Calculated properties

| Compound | Symmetry | System | Functional | Remark | Result |
|---|---|---|---|---|---|
| fluorinated m-ZrO2(-111) with 18.0 F/nm² | - | ligand transfer F* + AlCl3 → Cl* + AlFCl2, which hands Cl to a top Zr atom (originally bonded to 5 F and 3 O), 1.33 nm² surface cell | rev-vdW-DF2//r2SCAN+rVV10 | r2SCAN+rVV10 missed its lab check on barriers; a higher saddle may lie on the way; a more strongly bound state lies off this path; the starting site has a lower form; the surface is metastable, as it has a lower form | overall barrier (largest rise from any state to a later one, desorption included) 1.28 eV |
| second transition state in the aqueous cleavage of the Si-O bond of Si(OH)F2-OH by H3PO4 with H3O⁺ | - | 3 further explicit waters, etchant at 1 mol/L, its parts already together, associative path; at this point: H transfer | ωB97M-V/SMD//B3LYP-D4 | - | Si-O Wiberg bond order (bond to the leaving group) 0.50; intrinsic atomic orbital charge on the central Si 1.99 e; intrinsic atomic orbital charge on the leaving O -0.79 e |
| reaction Rh(acac)(cod)* → Rh(acac)* + cod* on Rh(211) precovered with 5.6 Al per nm² | - | 1.78 nm² cell, acac: acetylacetonate, cod: 1,5-cyclooctadiene | optB88-vdW//rev-vdW-DF2 | the same calculation in rev-vdW-DF2 missed its lab check on clean surfaces' barriers; the clean surface was searched harder than the layer | energy of the transition state less that on the clean surface, both relative to the gas 0.48 eV |
| HfO2 | Pca21 | Si on Hf's site next to Ti on Hf's site, charge +1, spin 1/2, about C1 symmetry, nucleus: O with 1 Si at 1.86 Å and 2 Hf at 2.08 to 2.21 Å, 2.27 Å from the atom with the most spin | HSE06 hybrid DFT | a lower, rearranged state exists; the electron may be partly the host's own | net p spin on the atom (in its PAW sphere) 0.185 electrons |
| a 6-layer stack of WS2 in AbA BcB CaC AbA BcB AbA stacking | - | sites lettered from the bottom, anions in capitals | optB86b-vdW | not checked against measurements; this method probably binds layers somewhat too strongly | interlayer binding energy (per interface) 25.14 meV/Å² |
| triclinic ordered GeSe0.75S0.25 | P-1 | point defect Ti(Ge), ordered alloy, Wyckoff 2i, site coordination 1 S + 2 Se, d_avg = 2.53 Å | HSE06 hybrid DFT | a further charge may be stable; this method missed its lab check | highest stable charge 1 e |
| amorphous InGaZnO4 (cooled at 3 K/ps) | - | O atom (bonded to 1 In, 1 Ga and 1 Zn at 1.81 to 2.03 Å), defect-free, quenched sample 6 | r2SCAN with semicore states | such values missed their lab check; a learned potential made the glass | quadrupole coupling C_Q of ¹⁷O 4.89 MHz |
| Ir(CH2CHCH2)(CO)3(ad) + H(ad) → Ir(CO)3(ad) + CH3CHCH2(ad) on IrSi(011) (Si termination, b < a < c) | - | - | optB88-vdW//rev-vdW-DF2 | the same calculation in rev-vdW-DF2 missed its lab check; a lower path, on which other bonds change too, may exist; a much lower path may exist | activation barrier from the separately adsorbed reactants 1.21 eV |
| reaction MoCpCl* → MoCl* + (Cp)* on Mo(110) | - | - | harmonic transition-state theory on RPBE//rev-vdW-DF2 | an adsorbate's ring lies on the surface, and has nearly left its metal | log10 of the forward rate constant in s⁻¹ (200 °C) 8.7; log10 of the forward rate constant in s⁻¹ (300 °C) 9.4; log10 of the forward rate constant in s⁻¹ (400 °C) 10.0 |
| CHCHCH adsorbed on Al-terminated NiAl(100) | - | - | RPBE//rev-vdW-DF2 | the same calculation in rev-vdW-DF2 missed its lab check | formation energy (against CH4(g) and H2(g)) 2.62 eV |
| alpha-gallium nitride | - | (Ge(Ga)–Ca(Ga)) defect complex, minimum-energy configuration at every charge state | HSEsol | not checked against measurements | relaxation volume (charge 0) 9.4 Å³; slope of the formation energy with tensile biaxial strain in the (001) plane (charge 0) -207 meV/%; slope of the formation energy with tensile strain under uniaxial stress along [100] (charge 0) -69 meV/% |
| As-vacancy defect near the interface between Al2O3 and In0.5Ga0.5As(110) | - | 3.1 Å into the In0.5Ga0.5As from interface 1, the upper (110) face of In0.5Ga0.5As against Al2O3, site bonded to 2 Ga + 2 In | HSE06 hybrid DFT | one site in one model; one charge is only metastable; includes a wider rearrangement of the stack; not converged with the cell's size; this method missed its lab check | transition level above valence band of In0.5Ga0.5As (-1/-2) 1.11 eV; transition level below conduction band of In0.5Ga0.5As (-1/-2) -0.59 eV; transition level above valence band of amorphous Al2O3 (-1/-2) 5.19 eV; transition level below conduction band of amorphous Al2O3 (-1/-2) 0.25 eV; transition level above valence band of In0.5Ga0.5As (-1/-3) 1.06 eV; transition level below conduction band of In0.5Ga0.5As (-1/-3) -0.54 eV |
| rhombohedral ordered PbZr0.5Ti0.5O3 | R3m | vanadium-for-Pb substitution, Wyckoff 3a site, 9-fold coordinated by O, mean neighbour distance 2.77 Å | HSE06 hybrid DFT | - | distance from the V atom to its nearest neighbour, O (charge -1) 2.00 Å; displacement of the V atom from the lattice site (charge -1) 0.75 Å; distance from the V atom to its nearest neighbour, O (charge -3) 2.10 Å; displacement of the V atom from the lattice site (charge -3) 1.41 Å |
| tetragonal ordered Mg0.5Zn0.5Se | P-4m2 | point defect Sb(Zn), chemically ordered alloy | r2SCAN+rVV10 with HSE06 band edges | - | highest stable charge 2 e; lowest stable charge -1 e |
| adsorbate-free Co(0001) surface | - | ordered monolayer of the alkyne C8H6 (R-C≡CH → RCC* + ½ H2, R = phenyl), coverage 4.76 molecules nm⁻², 2 per surface cell | optB88-vdW on rev-vdW-DF2 geometries | not checked against measurements; noisy by about 0.05 eV | work function of the uncoated surface 5.23 eV |
| rock-salt magnesium oxide | - | (Ga(Mg)–B(Mg)) defect complex, net charge +2 e | r2SCAN meta-GGA | such values missed their lab check | initial-state O 1s binding-energy shift from the perfect crystal (mean over 2 atoms 1.6 Å from the defect's centre) 0.70 eV; initial-state O 1s binding-energy shift from the perfect crystal (one atom 1.9 Å from the defect's centre) 2.51 eV; initial-state O 1s binding-energy shift from the perfect crystal (one atom 2.6 Å from the defect's centre) 1.25 eV; initial-state O 1s binding-energy shift from the perfect crystal (one atom 2.7 Å from the defect's centre, the lower in value of 2 sorts there) -0.14 eV; initial-state O 1s binding-energy shift from the perfect crystal (mean over 2 atoms 2.7 Å from the defect's centre, the higher in value of 2 sorts there) 2.49 eV; initial-state O 1s binding-energy shift from the perfect crystal (one atom 3.0 Å from the defect's centre) 1.11 eV |
| non-crystalline In–Ga–Zn oxide with [In]:[Ga]:[Zn] = 3:1:1 | - | O atom (bonded to 2 In and 1 Ga; to 3 In and 1 Ga without the defect; 3.23 Å from the defect) at interstitial H (charge -1; as a hydroxyl; nearest metals In at 2.4 Å, In at 2.7 Å, In at 2.7 Å, In at 3.0 Å and Ga at 3.2 Å) | r2SCAN meta-GGA | not checked against measurements; a learned potential made the glass; the structure isn't a minimum in HSE06; it may ionize in a larger cell; metals trap two of the electrons, and in HSE06 such forms are almost never as stable as charge +1; without the cell's charged background, about 0.2 eV higher per unit of positive charge; with the core hole its sign may differ | initial-state O 1s binding-energy shift (relative to its element's mean in the defect-free film) -0.11 eV; initial-state O 1s binding-energy shift (relative to the same atom without the defect) -0.32 eV |
| hydroxylated hexagonal La2O3(0001) (rearranged, surface OH) with 6.7 HF/nm² adsorbed | - | removal of one surface atom as H2O(g), 1.20 nm² surface cell | HSE06//r2SCAN+rVV10 | not checked against measurements; a rebuilt layer, which a real surface needn't reach; an upper bound | removal energy (at the easiest site found, with any ligands taken from the surface) 0.84 eV |
| restructured a-Al2O3 with OH groups after adsorption of 0.9 HCl molecules per nm² | - | 1.11 nm² surface cell | rev-vdW-DF2//r2SCAN+rVV10 | a rebuilt layer, which a real surface needn't reach; one patch of a glass that a learned potential made | shift of the vacuum level from the unmodified surface (against the potential deep in the slab) 0.16 eV |
| Ir(acac)3* decomposition to Ir(acac)2* and acac* over Ir(100) | - | acac: acetylacetonate | harmonic transition-state theory on RPBE//rev-vdW-DF2 | DFT didn't follow the whole path | log10 of the backward rate constant in s⁻¹ (300 °C, per site at unit coverages) -15.6; log10 of the reaction probability per collision from the gas (300 °C) -29.2 |
| chlorine-covered germanium (001) 2×1 surface | - | reaction PH3(g) + Cl* → PH2* + HCl(g) (exchange with a surface group; the two bonds swap partners) at a surface Sn atom next to Ge, 2.56 nm² surface cell | HSE06-D3(BJ)//r2SCAN+rVV10 | not checked against measurements | activation barrier (from the adsorbed state) 0.72 eV; transition-state energy (relative to the separated reactants) 0.39 eV; reverse barrier (from the adsorbed products) 0.42 eV; overall barrier (largest rise from any state to a later one, desorption included) 0.72 eV |
| shorted MIM capacitor with a wurtzite ZnO(0001) dielectric and Ni(111) electrodes | - | t_FE = 8 cation layers, Ni (fcc) strained to the FE, abrupt interfaces, single domain, P pointing toward higher layer numbers | r2SCAN+rVV10 | not checked against measurements | out-of-plane polar cation-anion offset in cation plane 7 0.64 Å; out-of-plane polar cation-anion offset in cation plane 8 0.72 Å |
| Mo(110)/m-HfO2(010)/Mo(110) MIM stack | - | Mo atom (bonded to 1 O at 2.23 Å, 9 Mo at 2.65 to 3.32 Å and 1 Al at 2.71 Å; bonded to the added Al; in the electrode's outer plane) at Al on Mo's site (in the electrode's outer plane) in a stack | r2SCAN meta-GGA | one small model of the interface | Bader charge of Mo (ground state) -0.18 e |
| near-interfacial C-site Si in the SiO2/4H-SiC(1-100) system | - | 0.2 Å from interface 2 in a-SiO2, coordinated by 1 O and 3 Si | r2SCAN meta-GGA | one site in one model; its depth differs with its charge; the same calculation in HSE06 missed its lab check | transition level above valence band of 4H-SiC (+1/0) 0.33 eV |
| Si DB with Si_2O backbonding near the Al2O3/Si(001) interface | - | 0.6 Å into the Si from interface 1, the upper (001) face of Si against Al2O3, total charge 0, reaction: Si-H + NH3 → Si-NH2 + H2 | r2SCAN+rVV10 + transition-state theory with a kT/h prefactor | one path at one site in one model; the bonds that change differ from those named; the products have a lower arrangement; not checked against measurements | log10 of the zero-point-corrected reverse rate per second (at 125 °C) 5.4; log10 of the zero-point-corrected reverse rate per second (at 400 °C) 8.7 |
| anatase TiO2 with 3 Ta for Ti and 1 Li for Ti in 16 formula units | - | lowest arrangement found, stress-free | HSE06 on r2SCAN+rVV10 geometries | the same calculation in r2SCAN+rVV10 missed its lab check; the rutile cell can't hold a distortion that may lower it; these methods wrongly put other TiO2 phases below rutile | energy relative to the rutile phase -64.8 meV per formula unit |
| bare Pt(111) slab | - | surface Pt atom (bonded to 9 Pt, and to C and 2 Co of the adsorbate; 0.2 Å above the adsorbate-free surface's top heavy atom) beside the adsorbed product of the step CCTBA → CO* + C11H10Co2O5* (CCTBA dissociates at its Co-C bond), surface coverage 0.94 nm⁻² | r2SCAN+rVV10 | the program warned about the relaxation's electronic state; the product may have lower forms | shortest bond length Pt-Pt 2.71 Å; longest bond length Pt-Pt 2.99 Å; bond length Pt-C (to the adsorbate) 2.07 Å; shortest bond length Pt-Co (to the adsorbate) 2.52 Å; longest bond length Pt-Co (to the adsorbate) 2.78 Å |
| indium zinc oxide (amorphous, 1 In per 2 Zn) | - | O atom (neighbours Zn at 1.93 Å (which has 3 O), Zn at 1.96 Å (4 O), Zn at 1.98 Å (4 O), In at 2.25 Å (6 O); 2.52 Å from the defect) at interstitial H (charge -1; as H on metal; nearest metals Zn at 1.9 Å, In at 1.9 Å, Zn at 1.9 Å, Zn at 3.2 Å and Zn at 3.2 Å) | r2SCAN ΔSCF | not checked against measurements; a learned potential made the glass; usually not the lowest form at this charge; includes a lasting rearrangement of the glass; without the cell's charged background, about 0.2 eV higher per unit of positive charge | core-level O 1s binding-energy shift (relative to its element's mean in the defect-free film) -0.05 eV |
| TiSi2O6 in the amorphous state | - | one triplet O2 molecule | r2SCAN+rVV10 | not checked against measurements; a learned potential made the glass; the search can miss sites where the gas takes an electron or reacts | barrier to permeation (highest point of the easiest path through the glass, relative to the free gas, median over 5 cells) 0.68 eV; barrier to permeation with zero-point energy (highest point of the easiest path through the glass, relative to the free gas, median over 5 cells) 0.73 eV; barrier to diffusion (highest point of the easiest path through the glass, relative to the lowest site, median over 5 cells) 1.00 eV; barrier to diffusion with zero-point energy (highest point of the easiest path through the glass, relative to the lowest site, median over 5 cells) 1.01 eV |
| Si2N2O/Si(001) | - | Si atom (bonded to 4 N at 1.69 to 1.89 Å; 2.8 Å from the defect's centre; 0.9 Å into the amorphous Si2N2O from the interface) at an N vacancy (charge +1; 3.2 Å into the amorphous Si2N2O from the interface) in a stack | PBEsol ΔSCF on HSE06 geometries | atoms' shifts narrowly missed their lab check; one small model of the interface; the frozen core made Si's shifts 12% too large in test molecules; includes this model's interface dipole | core-level Si 2p binding-energy shift (relative to the mean line inside the Si without the defect) 2.88 eV; initial-state part of the Si 2p shift (relative to the mean line inside the Si without the defect) 1.76 eV; final-state (screening) part of the Si 2p shift (relative to the mean line inside the Si without the defect) 1.12 eV |
| reaction of AlH(CH3)2 with H2 to form AlH2(CH3) and CH4 in the gas phase | - | - | PW6B95-D3(BJ)//ωB97X-D3(BJ) | - | reaction enthalpy at 298 K -14.6 kJ/mol |
| gaseous In(OMe)2 | - | name: dimethoxoindium | G0W0@ωB97X-D3(BJ)//ωB97X-D3(BJ) | not checked against measurements | binding energy of occupied level 1 (counted from the highest, with levels of like energy grouped) 8.4 eV; binding energy of occupied level 2 (counted from the highest, with levels of like energy grouped) 9.8 eV; binding energy of occupied level 3 (counted from the highest, with levels of like energy grouped) 10.2 eV; binding energy of occupied level 4 (counted from the highest, with levels of like energy grouped) 10.6 eV; binding energy of occupied level 5 (counted from the highest, with levels of like energy grouped) 10.7 eV; binding energy of occupied level 6 (counted from the highest, with levels of like energy grouped) 11.5 eV |